formula & space group & case & method & remark & result \\
\hline
ferromagnetic Ni(111) with subsurface interstitial F & - & weakest-bound F at 10.5 atoms/nm² (5/cell), most stable subsurface site at depth ≤ 2.15 Å, others still adsorbed & BEEF-vdW on rescaled rev-vdW-DF2 geometries & the same calculation in rev-vdW-DF2 missed its lab check on pure metals & relative energy (on-surface fluorine taken as zero) 2.91 eV \\
α-Al2O3 & R-3c & N on O's site next to interstitial Cu, charge +1, spin 1/2, about C1 symmetry, nucleus: Cu with 1 N at 1.90 Å, 5 O at 1.96 to 2.05 Å and 2 Al at 2.22 to 2.25 Å, part of the defect and with the most spin & HSE06 & transition-metal guests' couplings missed their lab check; much of the isotropic part may be the PAW potential's error; the orbital term is left out, and may be large & ⁶³Cu HFC principal component of least magnitude -262 MHz; ⁶³Cu principal hyperfine coupling constant (intermediate in magnitude) -387 MHz; principal value of A(⁶³Cu) with the largest magnitude 459 MHz; core-shell contribution to the ⁶³Cu isotropic HFCC -180 MHz \\
homogeneous gas-phase protolytic reaction between Ir(CH$_{3}$O)F$_{5}$ and CH$_{3}$OH producing Ir(CH$_{3}$O)$_{2}$F$_{4}$ and HF & - & - & transition-state theory with Eckart tunneling on PBE0-D3(BJ)//ωB97X-D3(BJ) & the same calculation in ωB97M-V missed its lab check on rates; one step's saddle wasn't found in DFT; strong spin-orbit coupling is left out & log10 k at 100 °C (high-pressure limit, k in cm³ molecule⁻¹ s⁻¹) -25.3; log10 k at 200 °C (high-pressure limit, k in cm³ molecule⁻¹ s⁻¹) -22.8; log10 k at 300 °C (high-pressure limit, k in cm³ molecule⁻¹ s⁻¹) -21.1; log10 k at 400 °C (high-pressure limit, k in cm³ molecule⁻¹ s⁻¹) -19.9 \\
RhF$_{6}$ adsorbed on Rh(111) already carrying 11.9 Al adatoms per square nanometre & - & simulation cell of 1.01 nm² in the surface plane & RPBE//rev-vdW-DF2 & the same calculation in rev-vdW-DF2 missed its lab check on clean surfaces; it may split as it lands; the search may have missed a lower arrangement of the layer & E$_{ads}$ (negative if bound) -7.56 eV; change in E$_{ads}$ with respect to the pristine surface (positive = less strongly bound) -4.50 eV \\